Crystal  Space group  Case  Theory  Remark  Result
gaseous [InCl3]2  -  name: indium trichloride dimer  ωB97X-D3(BJ)  -  Hirshfeld net atomic charge on each indium 0.56 e; minimum Hirshfeld atomic charge q(Cl) -0.22 e; Hirshfeld charge of the most positive chlorine atom -0.12 e
CH₂NH₂ on Ir(111)  -  -  optB88-vdW//rev-vdW-DF2  the same calculation in rev-vdW-DF2 missed its lab check  E_f [CH₄(g)/NH₃(g)/H₂(g) reference] -0.13 eV
carbon  Fd3̄m  Bi_C at the (111) CTB, defect charge 0, associated charge carrier included, high-doping limit  r²SCAN  -  Q_Bader(Bi), site nearest the fault plane 1.51 e; nearest-neighbor distance of Bi on the site nearest the fault plane 1.964 angstrom; Bader charge on Bi in the bulk-like region far from the fault 1.53 e; distance between Bi and its closest neighboring atom, far from the fault 1.96 angstrom; relaxation volume at a bulk-like site far from the fault plane 20.7 Å^3
beta-Ga2O3  C2/m  vacancy of O, on the O site with 3 Ga neighbours at a mean 1.91 Å, net spin 1 μB at charge +1 and 0 μB at charge 0, in a metastable form at charge 0  HISS + one-dimensional multiphonon theory with HSE06 coupling  one charge is never the lowest (negative U); the host also self-traps holes; such values missed their lab check badly, and real capture can be far faster  σ_p (direct multiphonon, 300 K, q = 0) 5.9e-23 cm²
gaseous PbOF⁻  -  singlet, anion of: fluorooxolead  ωB97X-D3(BJ)  -  Hirshfeld charge of the lead atom 0.15 e; Hirshfeld charge of the oxygen atom -0.67 e; Hirshfeld charge of the fluorine atom -0.48 e
Si₀.₅Ge₀.₅(100)(2×1) at 1 ML Cl coverage (one Cl on each dimer atom)  -  reaction GeH4 → GeH3* + H*, 1.22 nm² supercell  HSE06-D3(BJ)//r²SCAN+rVV10  r2SCAN+rVV10 missed its lab check on barriers; one random arrangement of the alloy  activation barrier relative to the adsorbed state 1.78 eV; ΔE‡ relative to the separated reactants 1.59 eV
Na atom inserted into amorphous Ru₅₀Ta₅₀  -  relaxed from the largest voids, site-averaged  RPBE on r²SCAN geometries  not checked against measurements; a learned potential made the glass  heat of solution relative to bulk Na 2.80 eV; dissolution energy at the saddle point of the lowest-barrier hop, relative to bulk Na 4.35 eV
hydroxylated monoclinic ZrO₂(1̄11) (bridging OH density 4.5 nm⁻²)  -  band of the O-H stretch of weakly hydrogen-bonded OH bonded to two Zr (one mode per cell) at the reacting site after the step O-H* + HfCl4 → O-HfCl3* + HCl, cell area 1.3 nm²  PBEsol  the product may have lower forms  mean bond length ⟨r⟩ of the stretching bonds 0.983 angstrom
gaseous cyclohexene⁺  -  doublet, cation of: cyclohexene  ωB97X-D3(BJ)  -  charge on each CH unit by Hirshfeld partitioning 0.25 e; Hirshfeld q_min(CH₂) 0.08 e; most positive Hirshfeld charge on a single CH₂ group 0.17 e; Hirshfeld spin population of each CH fragment 0.37; min. Hirshfeld spin on one CH₂ group 0.01; max. Hirshfeld spin population per CH₂ group 0.12
bare Mo(110)  -  surface Mo atom (bonded to 2 H and 10 Mo, and to Si of the adsorbate; 0.1 Å above the adsorbate-free surface's top heavy atom) beside reacted trisilylamine (split into H7NSi3 (on Mo) and 2 × H (on Mo)), coverage 0.89 per nm²  r²SCAN+rVV10  other products may be lower  d_min(Mo–H) 1.89 angstrom; distance from Mo to its farthest bonded H neighbor 1.99 angstrom; smallest bonded Mo–Mo distance 2.73 angstrom; length of the longest molybdenum–molybdenum bond 3.19 angstrom; distance from surface Mo to the bonded Si atom of the adsorbate 2.53 angstrom
Be and Ge co-doped wurtzite AlN (25% and 25% of cation sites, respectively)  -  single-domain, fully relaxed Al₂₄Be₁₂Ge₁₂N₄₈ supercell, one special quasi-random structure  r²SCAN  not checked against measurements  33 component of the piezoelectric stress tensor e 0.89 C/m²; 31 component of the piezoelectric stress tensor e -0.31 C/m²; 15 component of the piezoelectric stress tensor e -0.16 C/m²; effective piezoelectric stress coefficient e31,f of a clamped film -0.51 C/m²
Ru(Me-amd)(CO) adsorbed on Ru(0001) precovered with 9.8 O per nm²  -  1.02 nm² cell, Me-amd: N,N'-dimethylacetamidinate  RPBE//rev-vdW-DF2  the same calculation in rev-vdW-DF2 missed its lab check on clean surfaces; it binds differently on the clean surface  ΔE_ads relative to the clean surface (positive = weaker adsorption) 1.07 eV
initially clean Ge(100)-p(2×2) with buckled dimers after adsorption of 4.7 HCl molecules per nm²  -  1.28 nm² surface cell  r²SCAN+rVV10  a rebuilt layer, which a real surface needn't reach  mean net atomic charge (Bader) of added Cl with 1 Ge neighbours -0.54 e; average Cl–Ge distance for added Cl with 1 bonded Ge neighbours 2.170 angstrom
Si(100)-(2×1):Cl with one Cl on each dimer atom  -  etch step (*Si)2GeCl2 + Cl2(g) → (*Si)GeCl3 + *SiCl (Cl2 breaking the Ge-Si back bond; once the site has reacted with 1 Cl2; Ge in place of the reacting Si atom), 1.18 nm² surface cell  transition-state theory on HSE06-D3(BJ)//r²SCAN+rVV10  r2SCAN+rVV10 missed its lab check on barriers; a lower path may exist; includes the strain of a crowded layer  log10 of the rate of passing over the activation barrier in s⁻¹ per available site, gas reactant at 1 Torr, 25 °C -7.2; log10 of the rate of passing over the activation barrier in s⁻¹ per available site, gas reactant at 1 Torr, 250 °C -3.2; log10 of the rate of passing over the activation barrier in s⁻¹ per available site, gas reactant at 1 Torr, 600 °C -0.9; log10 k (k in s⁻¹) at 25 °C, starting from the adsorbed state -0.4; log10 k (k in s⁻¹) at 250 °C, starting from the adsorbed state 4.7
c-indium(III) oxide  -  Sc atom occupying an In lattice site, lowest formation energy configuration for each q  HSE06  not checked against measurements  lowest eigenvalue of the elastic dipole tensor in charge state 0 (positive for lattice expansion) -3.1 eV; intermediate eigenvalue of the elastic dipole tensor in charge state 0 (positive for lattice expansion) -2.9 eV; highest principal component of the elastic dipole tensor, P_max (charge state 0, positive for expansion of the host) -2.8 eV
α-cristobalite SiO₂(101) with single silanols (one OH per surface Si) at 4.9 per nm²  -  reaction O-Mg(C5H5)* + H2O + H2O → O-Mg(OH)* + CpH + H2O (co-reactant's ligand exchange; following O-H* + MgCp2 → O-Mg(C5H5)* + CpH; the grafted Mg is bonded to one O and one OH of the surface), 1.63 nm² surface cell  rev-vdW-DF2//r²SCAN+rVV10  not checked against measurements  joint adsorption energy of the two molecules in the pre-reaction state, bound if negative -1.85 eV; overall reaction energy, from separated reactants to separated products -0.21 eV; energy change from separated reactants to products still adsorbed on the surface -1.65 eV; E_des (both gaseous products together) 1.45 eV
a-Al₂O₃ with a surface OH coverage of 7.2 per nm²  -  reaction O-[C3H9Si]* + Mo(NtBu)2(NMe2)2 → O-Mo(NtBu)2(NMe2)* + [C3H9Si]NMe2 (Mo(NtBu)2(NMe2)2 = bis(tert-butylimido)bis(dimethylamido)molybdenum) at a full inhibitor layer of (dimethylamino)trimethylsilane (bound by SiMe3(NMe2) + H* → SiC3H9* + C2H7N; 2.7 per nm²), 10 Pa gas pressure, 1.11 nm² cell  transition-state theory on ωB97M-V//r²SCAN+rVV10  not checked against measurements; crowded by its periodic images; one patch of a glass that a learned potential made; the slab has a lower form; with estimated vibrations  k_B T² d ln k/dT for the reaction from the adsorbed state at 250 °C 2.11 eV; log10(k/s⁻¹) from the adsorbed state at 250 °C -10.2
the gas-phase dissociative electron attachment e⁻ + HfCl3(NHMe) → HfCl2(NHMe)⁻ + Cl  -  -  PBE0-D3(BJ)//ωB97X-D3(BJ)  not checked against measurements  thermodynamic threshold (T = 0 K) 4.48 eV
hydroxylated m-HfO₂(1̄11) slab with 2.3 singly coordinated and 2.3 bridge-bonded OH groups per nm² of surface  -  N atom (in C6H18N3Zr; bonded to 2 C and Zr) of the adsorbed product of the step O-H* + Zr(NMe2)4 → O-Zr(NMe2)3* + HNMe2, θ = 0.76 nm⁻²  r²SCAN ΔSCF on r²SCAN+rVV10 geometries  not checked against measurements; the product may have lower forms  change in N 1s binding energy from that of N bonded to 2 C and Zr in tetrakis(dimethylamino)zirconium vapour -0.14 eV; initial-state effect on the N 1s XPS shift from N bound to 2 C and Zr in the free Zr(NMe2)4 molecule 0.72 eV; final-state (screening) part of the N 1s shift (relative to N bonded to 2 C and Zr in gaseous Zr(NMe2)4) -0.86 eV
wurtzite zinc(II) oxide  -  Au interstitial, μ_i = μ_i(pure element) for every species  HSE06  a lower state may be missing; not checked against measurements  defect formation energy E^f for a mid-gap Fermi level 3.73 eV; thermodynamically stable charge state at E_F = E_VBM + E_g/2 1 e; defect formation energy at the valence band maximum (q = +1) 2.46 eV
gaseous MoH(CO)5⁺  -  singlet, cation of: pentacarbonylhydridomolybdenum  ωB97X-D3(BJ)  -  Hirshfeld charge of the molybdenum atom 0.46 e; Hirshfeld charge of the hydrogen atom 0.02 e; lowest Hirshfeld charge on any carbonyl ligand 0.04 e; Hirshfeld charge of the most positive CO ligand 0.13 e
amorphous In-Ga-Zn oxide (In:Ga:Zn = 3:1:1)  -  O atom (bonded to 3 Ga; 2.85 Å from the defect) at an O vacancy holding one H (charge +1; as H on metal; the missing O was bonded to 2 In and 2 Zn; nearest metals Zn at 1.8 Å, In at 2.2 Å, Zn at 2.6 Å, In at 3.1 Å and Ga at 3.1 Å)  r²SCAN  not checked against measurements; a learned potential made the glass; without the cell's charged background, about 0.2 eV higher per unit of positive charge; with the core hole its sign may differ  O 1s binding energy shift in the initial-state approximation, relative to the O mean in the pristine film 0.72 eV; change in the atom's initial-state O 1s binding energy on introducing the defect -0.02 eV
additional calcium atom in an amorphous SiBCN matrix containing 8% hydrogen  -  defect charge 0, ensemble average over cells  HSE06 on r²SCAN geometries  not checked against measurements; the glass is a bond-switching model; the guest binds to a flaw of the glass in some cells; a lower path may be missing  ΔE‡ for 10 Å migration from the lowest-energy site 2.64 eV
Nb(SH)₄ + SH dissociation channel of the isolated Nb(SH)₅ molecule  -  -  PBE0-D3(BJ)//ωB97X-D3(BJ)  not checked against measurements  bond dissociation energy (BDE) at 0 K 1.99 eV